crystal, space group, system, functional, remark, result
non-crystalline Ga-Zn oxide of metal composition Ga:Zn = 1:2, -, "Zn atom (bonded to 4 O; 2.80 Å from the defect) at an O vacancy holding two H (charge 0; as two H on metals; the missing O was bonded to 1 Ga and 3 Zn; nearest metals Zn at 1.6 Å, Ga at 1.9 Å, Zn at 1.9 Å, Zn at 3.0 Å and Zn at 3.2 Å)", DFT (r2SCAN), such values missed their lab check; a learned potential made the glass, ⁶⁷Zn C_Q -25.3 MHz; EFG asymmetry parameter η 0.66
dissociation of MoO(N(CH3)2)* into Mo(N(CH3)2)* and O* on the Mo(111) surface, -, -, harmonic transition-state theory on r2SCAN+rVV10//rev-vdW-DF2, the same calculation in rev-vdW-DF2 missed its lab check on barriers, "log10(kf/s⁻¹) at 200 °C 2.4; log10(kf/s⁻¹) at 300 °C 4.3; log10(kf/s⁻¹) at 400 °C 5.6; log10 of the reverse rate coefficient in s⁻¹ per surface site at 300 °C, for unit coverages of the reacting species 6.8"
activated complex of the gas-phase reaction in which Si2H6 silylates CuCl to yield Cu(SiH3) and SiH3Cl, -, on the S = 0 spin surface, ωB97X-D3(BJ), -, length of the forming Si–Cl bond 2.51 Å; Mayer bond order of the incipient Si···Cl bond 0.46
"ionizing electron–AsH(CF3) collision in the gas phase that yields the AsH cation, a neutral CF3 fragment and 2 free electrons", -, -, ωB97M-V//ωB97X-D3(BJ), not checked against measurements, 0 K thermochemical limit for the reaction 12.01 eV
reaction 3 MoBr4(g) + 1/2 Si2Cl6(g) + 15/2 H2(g) → Mo3Si(s) + 12 HBr(g) + 3 HCl(g), -, -, CCSD(T) with measured sublimation enthalpies and rev-vdW-DF2's formation energy of the solid, -, reaction enthalpy ΔH at T = 298 K 0.27 eV
orthorhombic Pca2_1 Hf0.5Zr0.5O2 with La and Sc on 3.12% and 3.12% of the cation sites and compensating V_O on 1.56% of the O sites, -, "cell and ions relaxed to zero stress, single Hf15Zr15LaScO63 SQS cell, single-domain state, 1 along the long axis, 3 along P measured from the fluorite phase", hybrid DFT (HSE06), not checked against measurements, 33 component of the piezoelectric stress tensor e -1.32 C/m²; 31 component of the piezoelectric stress tensor e -1.76 C/m²; 32 component of the piezoelectric stress tensor e -1.66 C/m²; 15 component of the piezoelectric stress tensor e -0.31 C/m²; 24 component of the piezoelectric stress tensor e 0.51 C/m²
first transition state in the aqueous cleavage of the Si-N bond of Si(OPO(OH)2)(OH)2-NHSiH3 (a cluster model of nitride in phosphoric acid) by HF2⁻, -, "3 further explicit waters, etchant at 1 mol/L, associative path; at this point: Si-F forms and H transfer", ωB97M-V/SMD//B3LYP-D4, -, Si-N Wiberg bond order (bond to the leaving group) 0.79; q_IAO(central Si) 1.87 e; net atomic charge of the leaving N from IAO population analysis -1.20 e; Wiberg bond order (WBO) of the forming silicon–fluorine bond 0.17
"Si(110), with one H on each top Si atom", -, "etch step (*Si)(*SiH)2SiCl + H2O(g) → (*Si)(*SiH)SiCl(OH) + *SiH2 (H2O breaking the Si-Si chain bond), 1.25 nm² cell", r2SCAN+rVV10, "its k-points omit Γ, so the gap may be too wide", HOMO level of the slab before the etch step (E_vac = 0) -5.47 eV; E_LUMO − E_vac of the slab before reaction -3.39 eV
gas-phase dissociative ionization e⁻ + Rh(hfac)(CO) → Rh(CO) + hfac⁺ (rearranged) + 2 e⁻, -, hfac: hexafluoroacetylacetonato, r2SCAN-D4//ωB97X-D3(BJ), not checked against measurements, 0 K thermochemical limit for the reaction 13.99 eV
gas-phase reaction Al(CH3)2Cl + HCOOH → Al(HCOO)(CH3)Cl + CH4, -, -, ωB97X-D3(BJ), -, first reactant's reacting Al–C bond length 1.94 Å; Mayer bond order of the first reactant's reacting aluminum–carbon bond 1.10; Hirshfeld atomic charge on aluminum in reactant 1 0.58 e; d(H–O) of the reacting bond in the second reactant 0.97 Å; MBO(H–O) for the reacting bond in the second reactant 0.95
wurtzite GaN with Li on 12.5% of the cation sites and Nb on 12.5% of the cation sites, -, "stress-free, one quasi-random Ga36Li6Nb6N48 cell", hybrid DFT (HSE06), not checked against measurements, "static dielectric constant perpendicular to c at fixed strain 11.70; κ33 (static, fixed strain) 24.49"
wurtzite Al0.75Sc0.25N with Zn on 2.08% of the cation sites and Hf on 2.08% of the cation sites, -, "stress-free, one quasi-random Al34Sc12HfZnN48 cell, single domain", DFT (LDA), not checked against measurements, "33 component of the piezoelectric stress tensor e 2.48 C/m²; 31 component of the piezoelectric stress tensor e -0.76 C/m²; 15 component of the piezoelectric stress tensor e -0.31 C/m²; effective thin-film piezoelectric coefficient e31,f -2.26 C/m²"
hydroxylated monoclinic ZrO2(-111) with 4.5 bridging OH nm⁻², -, "reaction O-H* + HfCp(NMe2)3 → O-Hf(C5H5)(NMe2)2* + HNMe2 (HfCp(NMe2)3 = (cyclopentadienyl)tris(dimethylamido)hafnium), surface cell area 1.33 nm²", HSE06-D3(BJ)//r2SCAN+rVV10, not checked against measurements, energy change of reaction from isolated reactants to adsorbed products -4.55 eV; E(separated products) − E(separated reactants) -3.13 eV; product desorption energy 1.42 eV
monoclinic InGaZnO4 (IGZO), "P2/m, #10", "(H_i–O_i) defect complex, ordered cations, spin moment of 1 μB in the +2 charge state and 0 μB in the +1 charge state, with the +1 state in a metastable geometry", DFT (r2SCAN), "the pair isn't bound at some charges; one vibration describes it poorly; one charge would lose its carrier to a band; from an extrapolated curve; such barriers missed their lab check, and real ones can be far lower", "Marcus barrier for electron capture in charge state +2 0.28 eV; classical activation energy for hole capture at charge +1, from the CC diagram 0.70 eV; activation barrier for capture of a hole at charge +1, Marcus model 0.50 eV"
diamond-cubic germanium, -, "(C_Ge–V_Ge) defect complex, spin magnetic moments of 1 and 2 μB in charge states -1 and -2, respectively", HISS, the spin is unsure; this method missed its lab check, (-/2-) thermodynamic transition level above the valence band edge 0.57 eV; (-/2-) thermodynamic transition level below the conduction band edge 0.50 eV
HMe-amd adsorbed on Ir(111), -, "HMe-amd: N,N'-dimethylacetamidine", rev-vdW-DF2, this method missed its lab check, ΔE_ads (negative for stable adsorption) -2.24 eV; formation energy w.r.t. CH4(g) + NH3(g) + H2(g) 2.31 eV
AlCl3 adsorbed on Ru(0001)-(2×2)-O with 0.25 ML O in hcp hollows, -, associative (non-dissociative) adsorption at 0.99 nm⁻², rev-vdW-DF2, -, "shortest interfacial Al-O bond, adsorbate Al to substrate O 1.81 Å"
the aqueous cleavage of the Si-O bond of Si(CH3)3-OSi(OH)3 (a cluster model of a silylated oxide or low-k film) by H2F3⁻, -, "3 further explicit waters, etchant at 1 mol/L, direct path with no adduct", ωB97M-V/C-PCM//B3LYP-D4, this method missed its lab check, "free energy of the pre-reaction complex with respect to the isolated reactants at 25 °C 16.8 kJ/mol; free energy of activation for Si–F bond formation with Si–O bond cleavage and 2 hydrogen transfers at 25 °C, measured from the isolated reactants 86.5 kJ/mol; G(product complex) − G(separated reactants) at 25 °C 16.5 kJ/mol"
reaction (EtCp)* → cyclo[C(CHCH3)CHCHCHCH]* + H* on Al-terminated RuAl(100), -, -, rev-vdW-DF2, this method missed its lab check, barrier height from the adsorbed reactant to the transition state 1.01 eV
gas-phase reaction SiPh(OMe)3 → SiHPh(OMe)2 + HCHO, -, -, transition-state theory on r2SCAN-D4//PBE0-D3(BJ), not checked against measurements, log10 of the high-pressure-limit unimolecular rate constant k∞ in s⁻¹ at 200 °C -19.9; log10 of the high-pressure-limit unimolecular rate constant k∞ in s⁻¹ at 300 °C -14.1; log10 of the high-pressure-limit unimolecular rate constant k∞ in s⁻¹ at 400 °C -10.1
reaction HF* → F* + H* on Si-terminated tetragonal MoSi2(112) precovered with 14.5 F per nm², -, supercell area of 1.24 nm², optB88-vdW//rev-vdW-DF2, "the same calculation in rev-vdW-DF2 missed its lab check on clean surfaces' barriers; the surface itself rearranges; the layer has a lower arrangement that the search missed; the layer rearranges into a higher form than its reference, and a lower one may exist; may include a further rebuilding of the surface", reverse activation energy relative to the separately adsorbed products 2.03 eV
β-Si3N4(10-10) after adsorption of 6.0 chlorine atoms per nm² on the clean surface, -, "removal of one surface atom as SiCl4(g), 1.32 nm² supercell", rev-vdW-DF2//r2SCAN+rVV10, "not checked against measurements; a rebuilt layer, which a real surface needn't reach; an upper bound", "lowest-energy removal cost among the sites examined, any ligands taken off the surface 5.82 eV"
Al(CH3CH(CH2)CH3)2(dmap) adsorbed on Al/Ni-terminated NiAl(110), -, dmap: 1-dimethylamino-2-propoxide, rev-vdW-DF2, -, "nearest-neighbour Al_ads–Ni_surf distance 2.51 Å; shortest aluminum-aluminum bond from adsorbate to surface 3.01 Å; nearest-neighbour O_ads–Al_surf distance 1.87 Å; nearest-neighbour N_ads–Al_surf distance 2.31 Å; longest Al–C bond in the adsorbed species 2.02 Å; r_max(C–C), adsorbate-internal bonds 1.54 Å"
N_Si defect 0.4 Å beneath the Sc-terminated (010) surface of ScSi, -, "axes c < a < b, N relaxes off the site", r2SCAN+rVV10 on rescaled rev-vdW-DF2 geometries, "the same calculation in rev-vdW-DF2 missed its lab check on pure metals; run without spin, though it may be magnetic; a host atom moved far off its site", "reaction energy of N-for-Si substitution by NH3 gas, with 3/2 H2(g) and solid Si as by-products 1.22 eV; segregation energy relative to the equivalent site 5.4 Å below the surface (negative if this site is favored) -0.55 eV"